DFT results

* amorphous phase of In-Ga-Zn-O with 1:3:6 cation stoichiometry, Zn atom (bonded to 3 O; to 4 O without the defect; 2.38 Å from the defect) at an O vacancy holding one H (charge +1; as H on metal; the missing O was bonded to 1 Ga and 3 Zn; nearest metals Ga at 1.7 Å, Zn at 2.1 Å, Zn at 2.4 Å, Zn at 2.8 Å and Zn at 3.3 Å): HSE06 on r2SCAN geometries (remark: such values missed their lab check; a learned potential made the glass) C_Q (e²qQ/h) of ⁶⁷Zn 56.8 MHz
* a-Ta$_2$O$_5$ (4.7 OH/nm²), tetrakis(dimethylamido)hafnium adsorbed, 1.27 nm² supercell, gas pressure 10 Pa: transition-state theory on rev-vdW-DF2//r2SCAN+rVV10 (remark: not checked against measurements; one patch of a glass that a learned potential made; the slab has a lower form) common logarithm of the fraction of sites occupied by the intact molecule at equilibrium at 250 °C, disregarding reactions -2.6
* O-site vacancy in 1:5 Ga:Zn amorphous oxide (cation atomic ratio), simulation cell of 150 atoms, sample ID 7: HISS + transition-state theory with r2SCAN prefactors (remark: a learned potential made the glass; not checked against measurements; corrected for the glass's own relaxation) activation energy for defect diffusion (charge +2, 100–400 °C) 1.69 eV, base-10 logarithm of the diffusivity prefactor D$_0$ in cm²/s in the +2 charge state, 100–400 °C -1.5
* unsupported (111) nanosheet comprising 2 cationic layers of orthorhombic Pca21-HfO$_2$, polarization along c, 1 OH⁻ adsorbed on the positive surface and 1 H⁺ on the negative surface per 45 Å² cell: r2SCAN+rVV10 (remark: not checked against measurements) average metal–oxygen bond distance for O bonded to 2 cations at the negatively poled surface 2.00 Å, mean Bader charge on O atoms coordinated to 2 cations on the negatively poled surface -1.28 e, average metal–oxygen bond distance for O bonded to 3 cations at the negatively poled surface 2.14 Å, mean Bader charge on O atoms coordinated to 3 cations on the negatively poled surface -1.33 e, average metal–oxygen bond distance for O bonded to 4 cations at the negatively poled surface 2.18 Å, mean Bader charge on O atoms coordinated to 4 cations on the negatively poled surface -1.32 e
* amorphous SiO2 with 4.1 OH per nm², bis(tert-butylimido)bis(dimethylamido)molybdenum adsorbed on a full inhibitor layer of acetic acid (bound by AcOH + OH* → C2H3O2* + H2O; 3.4 per nm²), 1.45 nm² cell: transition-state theory on optB88-vdW//r2SCAN+rVV10 (remark: not checked against measurements; one patch of a glass that a learned potential made; the slab has a lower form; with estimated vibrations) Arrhenius activation energy for molecular desorption (250 °C) 1.07 eV, 150 °C rate constant for desorption as the intact molecule, as log10(k/s⁻¹) 7.0, 250 °C rate constant for desorption as the intact molecule, as log10(k/s⁻¹) 9.4, 350 °C rate constant for desorption as the intact molecule, as log10(k/s⁻¹) 11.1
* amorphous phase of In-Ga-Zn-O with 10:1:1 cation stoichiometry, O atom (bonded to 3 In; 3.19 Å from the defect) at interstitial H (charge +1; as a hydroxyl; nearest metals In at 2.6 Å, In at 2.6 Å, In at 3.0 Å, In at 3.1 Å and In at 3.2 Å): r2SCAN meta-GGA (remark: such values missed their lab check; a learned potential made the glass; includes a lasting rearrangement of the glass) ¹⁷O NMR quadrupolar coupling parameter C_Q -4.12 MHz, electric field gradient asymmetry parameter 0.84
* gas-phase dissociative ionization e⁻ + TaEtCl2 → TaEtCl + Cl⁺ + 2 e⁻: PBE0-D3(BJ)//ωB97X-D3(BJ) (remark: not checked against measurements; a ground state's spin is unsure) thermodynamic energy threshold E$_{thr}$ at 0 K 17.81 eV
* the Σ25 (534)[11-2] symmetric tilt grain boundary in CsCl-type RhAl: r2SCAN meta-GGA (remark: not checked against measurements) E$_{GB}$ 1.637 J/m2, excess volume divided by interface area, δV 0.42 Å
* missing O atom near the interface of amorphous HfO$_2$ with amorphous Al$_2$O$_3$, 0.9 Å into the amorphous Al2O3 from interface 1, total charge +1, reaction: H in the O vacancy → the vacancy + H on a nearby anion: HISS + transition-state theory with a kT/h prefactor (remark: one path at one site in one model; not checked against measurements) base-10 logarithm of the zero-point-corrected forward rate in s⁻¹ at 125 °C -29.0, base-10 logarithm of the zero-point-corrected forward rate in s⁻¹ at 400 °C -11.7
* S-substitutional Ti in freestanding ML 1T-SnS$_2$: rev-vdW-DF2 (remark: a further charge may be stable) equilibrium charge state at midgap 1 e
* Ti in place of one Mo atom 1.5 Å below the Si-terminated Mo3Si(110) surface: RPBE on rescaled rev-vdW-DF2 geometries (remark: the same calculation in rev-vdW-DF2 missed its lab check on pure metals) reaction energy ΔE for host + Ti(s) → Ti-substituted host + Mo(s) -0.71 eV, solute segregation energy (zero at the corresponding site 4.1 Å deep, negative where this site is more stable) 0.04 eV
* reaction Ru(C2H5)Cp(CO)2* → RuCp(CO)2* + C2H5* on Ru(0001) precovered with 1.3 (Cp) per nm², surface cell area 1.59 nm²: optB88-vdW//rev-vdW-DF2 (remark: the same calculation in rev-vdW-DF2 missed its lab check on clean surfaces' barriers) activation barrier relative to the adsorbed reactant 0.50 eV, transition-state energy relative to the gas-phase reactant -2.20 eV, E$_{TS}$(covered) − E$_{TS}$(clean), both relative to the gas phase -0.04 eV
* Y-doped wurtzite GaN with Y on 16.7% of cation sites, (0001) epitaxial film, biaxial strain of +3%, alloy modelled by one Ga$_{40}$Y$_8$N$_{48}$ SQS, spatially uniform P reversal passing through hexagonal BN-like layers: r2SCAN+rVV10 P$_s$ along c (ΔP/2) 107.2 μC/cm², mean displacement of the anion sublattice relative to the cation sublattice 1.093 Å, average effective charge carried by an anion during switching -3.11 e
* elementary step SiHCl$_2$* + * → SiCl$_2$* + H* on Cu(111): RPBE//rev-vdW-DF2 activation barrier relative to the adsorbed reactant 0.26 eV
* amorphous TiO2 with 4.1 OH per nm², reaction O-H* + HfCl4 → O-HfCl3* + HCl at a full inhibitor layer of ethanol (bound by EtOH + OH* → C2H5O* + H2O; 4.1 per nm²), less one molecule per cell,, 1.46 nm² cell, gas at 10 Pa: transition-state theory on HSE06-D3(BJ)//r2SCAN+rVV10 (remark: not checked against measurements; from a constrained structure, not a true saddle; one patch of a glass that a learned potential made; the products lie above the transition state; with estimated vibrations) log10 of the site-normalized net reaction rate in s⁻¹ at 150 °C, with competing channels neglected 0.8, log10 of the site-normalized net reaction rate in s⁻¹ at 250 °C, with competing channels neglected 3.5, log10 of the site-normalized net reaction rate in s⁻¹ at 350 °C, with competing channels neglected 4.1
* cyclo[CH2CH2CH2CHCH] adsorbed on Si/Ti-terminated Ti5Si3(0001): r2SCAN+rVV10//rev-vdW-DF2 (remark: the same calculation in rev-vdW-DF2 missed its lab check on binding energies; run without spin, with rev-vdW-DF2's change with spin added; the program warned about an electronic state) free energy of adsorption with harmonic vibrational contributions at 200 °C and 10 Pa -0.83 eV, free energy of adsorption with harmonic vibrational contributions at 300 °C and 10 Pa -0.55 eV, free energy of adsorption with harmonic vibrational contributions at 400 °C and 10 Pa -0.27 eV
* reaction Ti(N(CH3)2)4* → Ti(CH3NCH2)(N(CH3)2)3* + H* on Si-terminated TiSi(210) (axes b < c < a): RPBE//rev-vdW-DF2 transition-state energy relative to the gas-phase reactant 1.40 eV
* cubic diamond (C), substitutional Na atom, charge-neutral, N↑ − N↓ = 3: r2SCAN + T-matrix and Boltzmann transport (remark: this method missed its lab check; leaves out scattering by the defect's spin or reorientation; rough, as it's largely extrapolated to long waves; rough, as a distortion around the defect is nearly unstable) k$_L$ (300 K, defect conc. 1e21 cm⁻³) 103 W/m-K
* gas-phase DEA reaction GeHBr$_2$ + e⁻ → GeHBr⁻ + Br: B2GP-PLYP-D3(BJ)//ωB97X-D3(BJ) (remark: not checked against measurements) thermodynamic energy threshold E$_{thr}$ at 0 K 0.69 eV
* a free-standing (10-10) film of 2 cation layers cut from hexagonal (P-3m1) La2O3, indexed on a 3.9 × 3.9 × 6.1 Å cell, bare: r2SCAN on r2SCAN+rVV10 geometries (remark: not checked against measurements; it may have no barrier to the lower form; only metastable) surface energy σ (mean of both faces) 1.35 J/m2, energy relative to the bulk hexagonal (P-3m1) phase 1008.0 meV per cation, absolute vacuum-level difference between the two surfaces 0.00 eV
* Sn(NMe2)4 adsorbed on Si0.5Ge0.5(100)-(2×1), with one H on each dimer atom, coverage 0.82 per nm², reacted: split into SnC6H18N3 (on Ge) and C2H6N (on Si), 1 Sn-N bond opened: ωB97M-V//r2SCAN+rVV10 (remark: not checked against measurements; one random arrangement of the alloy; other products may be lower) reactive chemisorption energy, gas-phase reference (negative = exothermic) -1.59 eV
* tetragonal Hf$_{0.5}$Zr$_{0.5}$O$_2$ (P42/nmc), epitaxially strained to the (111) plane of the polar phase at -3% biaxial strain, in its own lowest-energy orientation, single Hf$_{16}$Zr$_{16}$O$_{64}$ SQS: r2SCAN meta-GGA (remark: not checked against measurements; the tetragonal cell is distorted, and is tetragonal only on average) mean optical dielectric constant 4.64
* isolated neutral Ge–La atom pair, most stable electronic state found, E = 0 for the dissociated atoms: scalar-relativistic LDA (remark: not checked against measurements) two-body interaction energy at 2.2 Å separation -2.906 eV, two-body interaction energy at 2.4 Å separation -3.581 eV
* Nb in place of one Si atom 2.5 Å below the Si-terminated tetragonal MoSi2(112) surface: rev-vdW-DF2 (remark: this method missed its lab check on pure metals) reaction energy ΔE for host + Nb(s) → Nb-substituted host + Si(s) 1.27 eV, solute segregation energy (zero at the corresponding site 4.4 Å deep, negative where this site is more stable) -0.28 eV